Simulation summary

SiMe3(NHSiMe3) adsorbed on Ge(100)-(2×1), with one H on each dimer atom, coverage 0.78 per nm², intact; r2SCAN+rVV10; surface deformation energy: 0.01 eV; ΔE_def of the adsorbate: 0.01 eV; ΔE_int of the deformed adsorbate and slab: -0.51 eV; non-local van der Waals contribution to the adsorption energy: -0.45 eV
benzotriazole adsorbed on TiN(111), with a full layer of NH in the places of the next N, coverage 1.08 per nm², intact; r2SCAN+rVV10 (remark: an idealized termination); surface deformation energy: 0.13 eV; ΔE_def of the adsorbate: 0.03 eV; ΔE_int of the deformed adsorbate and slab: -0.82 eV; non-local van der Waals contribution to the adsorption energy: -0.36 eV
C2H2 adsorbed on α-cristobalite SiO2(101) with 4.9 single silanols per nm², coverage 0.61 per nm², intact; r2SCAN+rVV10 (remark: at best metastable, as a reacted form is lower in r2SCAN+rVV10); surface deformation energy: 0.16 eV; ΔE_def of the adsorbate: 0.01 eV; ΔE_int of the deformed adsorbate and slab: -0.51 eV; non-local van der Waals contribution to the adsorption energy: -0.09 eV; adsorption-induced change in zero-point energy: 0.03 eV; maximum harmonic frequency of the adsorbate: 3467 cm-1
RuO4 precursor or reactant on an unpassivated monoclinic HfO2(-111) surface, coverage 0.76 per nm², intact; r2SCAN+rVV10 (remark: the gap nearly closes, so it's sensitive to the cell and method); surface deformation energy: 0.24 eV; ΔE_def of the adsorbate: 0.48 eV; ΔE_int of the deformed adsorbate and slab: -2.13 eV; non-local van der Waals contribution to the adsorption energy: -0.43 eV; adsorption-induced change in zero-point energy: 0.02 eV; maximum harmonic frequency of the adsorbate: 957 cm-1
MoF6 adsorbed on hydroxylated α-Al2O3(0001), with 15.3 bridging OH per nm², coverage 0.73 per nm², intact; r2SCAN+rVV10 (remark: a bond of the surface opens); surface deformation energy: 1.78 eV; ΔE_def of the adsorbate: 2.89 eV; ΔE_int of the deformed adsorbate and slab: -5.53 eV; non-local van der Waals contribution to the adsorption energy: -0.40 eV
acetylacetone (enol) adsorbed on Si(100)-(2×1), with one Cl on each dimer atom, coverage 0.85 per nm², intact; r2SCAN+rVV10; surface deformation energy: 0.00 eV; ΔE_def of the adsorbate: 0.01 eV; ΔE_int of the deformed adsorbate and slab: -0.39 eV; non-local van der Waals contribution to the adsorption energy: -0.25 eV
AlCl3/Pt(111), clean surface, coverage 0.94 per nm², intact; r2SCAN+rVV10; surface deformation energy: 0.13 eV; ΔE_def of the adsorbate: 1.33 eV; ΔE_int of the deformed adsorbate and slab: -3.58 eV; non-local van der Waals contribution to the adsorption energy: -0.54 eV; adsorption-induced change in zero-point energy: 0.02 eV; maximum harmonic frequency of the adsorbate: 539 cm-1
W(NtBu)2(NMe2)2 adsorbed on a free monolayer of MoS2, coverage 0.72 per nm², intact; r2SCAN+rVV10; surface deformation energy: 0.00 eV; ΔE_def of the adsorbate: 0.01 eV; ΔE_int of the deformed adsorbate and slab: -0.82 eV; non-local van der Waals contribution to the adsorption energy: -0.71 eV
butanal adsorbed on β-Si3N4(0001) with 6.0 F and 6.0 NH per nm², coverage 0.67 per nm², intact; r2SCAN+rVV10; surface deformation energy: 0.05 eV; ΔE_def of the adsorbate: 0.01 eV; ΔE_int of the deformed adsorbate and slab: -0.72 eV; non-local van der Waals contribution to the adsorption energy: -0.28 eV
(benzene)(1,3-cyclohexadiene)ruthenium adsorbed on hydroxylated monoclinic ZrO2(-111), with 4.5 bridging OH per nm², coverage 0.75 per nm², intact; r2SCAN+rVV10; surface deformation energy: 0.12 eV; ΔE_def of the adsorbate: 0.04 eV; ΔE_int of the deformed adsorbate and slab: -1.11 eV; non-local van der Waals contribution to the adsorption energy: -0.59 eV
Ru(EtCp)2 adsorbed on bare Ta(110), coverage 0.81 per nm², intact; r2SCAN+rVV10 (remark: partly dissociated, with a bond stretched by over 18%; at best metastable, as a reacted form is lower in r2SCAN+rVV10); surface deformation energy: 0.44 eV; ΔE_def of the adsorbate: 6.92 eV; ΔE_int of the deformed adsorbate and slab: -10.75 eV; non-local van der Waals contribution to the adsorption energy: -1.26 eV
butanal adsorbed on bare β-Mo2N(001), coverage 0.69 per nm², intact; r2SCAN+rVV10 (remark: the surface is metastable, as it has a lower form); surface deformation energy: 0.38 eV; ΔE_def of the adsorbate: 2.10 eV; ΔE_int of the deformed adsorbate and slab: -4.89 eV; non-local van der Waals contribution to the adsorption energy: -0.52 eV
Hf(NEtMe)4 adsorbed on bare InP(110), coverage 0.68 per nm², intact; r2SCAN+rVV10; surface deformation energy: 0.48 eV; ΔE_def of the adsorbate: 1.43 eV; ΔE_int of the deformed adsorbate and slab: -4.03 eV; non-local van der Waals contribution to the adsorption energy: -1.00 eV
SiCl4 on θ-TaN(0001) capped by one full layer of NH standing in for the next N layer, coverage 1.12 per nm², intact; r2SCAN+rVV10 (remark: an idealized termination); surface deformation energy: 0.00 eV; ΔE_def of the adsorbate: 0.00 eV; ΔE_int of the deformed adsorbate and slab: -0.42 eV; non-local van der Waals contribution to the adsorption energy: -0.33 eV; adsorption-induced change in zero-point energy: 0.01 eV; maximum harmonic frequency of the adsorbate: 616 cm-1
EtOH adsorbed on diamond(100)-(2×1), with one H on each dimer atom, coverage 0.99 per nm², intact; r2SCAN+rVV10; surface deformation energy: 0.00 eV; ΔE_def of the adsorbate: 0.00 eV; ΔE_int of the deformed adsorbate and slab: -0.28 eV; non-local van der Waals contribution to the adsorption energy: -0.19 eV
AlHMe2 adsorbed on bare Ir(111), coverage 0.98 per nm², intact; r2SCAN+rVV10 (remark: at best metastable, as a reacted form is lower in r2SCAN+rVV10); surface deformation energy: 0.04 eV; ΔE_def of the adsorbate: 0.17 eV; ΔE_int of the deformed adsorbate and slab: -0.73 eV; non-local van der Waals contribution to the adsorption energy: -0.37 eV
NH3 on fluorinated bixbyite Y2O3(111) (9.3 F/nm²), coverage 0.52 per nm², intact; r2SCAN+rVV10 (remark: one of several forms of this termination); surface deformation energy: 0.10 eV; ΔE_def of the adsorbate: 0.00 eV; ΔE_int of the deformed adsorbate and slab: -1.11 eV; non-local van der Waals contribution to the adsorption energy: -0.11 eV; adsorption-induced change in zero-point energy: 0.10 eV; maximum harmonic frequency of the adsorbate: 3588 cm-1
adsorbed W(CO)6 on hydroxylated anatase-TiO2(001), 4.7 terminal OH/nm², coverage 0.78 per nm², intact; r2SCAN+rVV10 (remark: the real surface's reconstruction is left out); surface deformation energy: 0.01 eV; ΔE_def of the adsorbate: 0.02 eV; ΔE_int of the deformed adsorbate and slab: -0.62 eV; non-local van der Waals contribution to the adsorption energy: -0.39 eV
BuSH adsorbed on bare α-MoO3(010), coverage 0.77 per nm², intact; r2SCAN+rVV10 (remark: the gap nearly closes, so it's sensitive to the cell and method); surface deformation energy: 0.02 eV; ΔE_def of the adsorbate: 0.00 eV; ΔE_int of the deformed adsorbate and slab: -0.48 eV; non-local van der Waals contribution to the adsorption energy: -0.30 eV
N2O adsorbed on hydroxylated bixbyite In2O3(111), with 3.4 bridging OH per nm², coverage 0.56 per nm², intact; r2SCAN+rVV10; surface deformation energy: 0.02 eV; ΔE_def of the adsorbate: 0.00 eV; ΔE_int of the deformed adsorbate and slab: -0.44 eV; non-local van der Waals contribution to the adsorption energy: -0.17 eV; adsorption-induced change in zero-point energy: 0.02 eV; maximum harmonic frequency of the adsorbate: 2353 cm-1
HfCl4 adsorbed on bare Cu(110), coverage 0.93 per nm², intact; r2SCAN+rVV10; surface deformation energy: 0.11 eV; ΔE_def of the adsorbate: 2.95 eV; ΔE_int of the deformed adsorbate and slab: -5.63 eV; non-local van der Waals contribution to the adsorption energy: -0.73 eV; adsorption-induced change in zero-point energy: 0.02 eV; maximum harmonic frequency of the adsorbate: 296 cm-1
SiMe2Cl2 adsorbed on bare RuAl(110), coverage 1.00 per nm², intact; r2SCAN+rVV10 (remark: at best metastable, as a reacted form is lower in r2SCAN+rVV10); surface deformation energy: 0.07 eV; ΔE_def of the adsorbate: 0.02 eV; ΔE_int of the deformed adsorbate and slab: -1.07 eV; non-local van der Waals contribution to the adsorption energy: -0.45 eV
MgCp2 adsorbed on hydroxylated wurtzite ZnO(10-10), with 3.0 terminal OH, 3.0 bridging OH and 3.0 H2O per nm², coverage 0.75 per nm², intact; r2SCAN+rVV10 (remark: partly dissociated, with a bond stretched by over 18%; the gap nearly closes, so it's sensitive to the cell and method; a bond of the surface opens); surface deformation energy: 1.30 eV; ΔE_def of the adsorbate: 2.44 eV; ΔE_int of the deformed adsorbate and slab: -5.06 eV; non-local van der Waals contribution to the adsorption energy: -0.60 eV